First-principles data

Formula; Symmetry; Theory; Calculated density [g/cm^3]; Energy relative to competing phases [meV atom⁻¹]; Energy of cohesion [eV/atom]; DOS at the Fermi level [per eV per atom]
tetragonal YAgSb2; P4/nmm, no. 129; DFT (r2SCAN); 7.43; -5; 3.72; 0.27